CaSe(100)/BaSnO3(100), coincidence cell 2 by r2SCAN+rVV10 -> ideal work of separation (W_sep) 0.841 J m-2, shortest nearest-neighbor distance across the interface 2.39 angstrom, interface dipole barrier -0.441 eV
hexagonal Co(0001)/BaMg2P2(10-11) by r2SCAN+rVV10 (remark: this method failed a lab check: work of separation) -> ideal work of separation (W_sep) 1.43 J m-2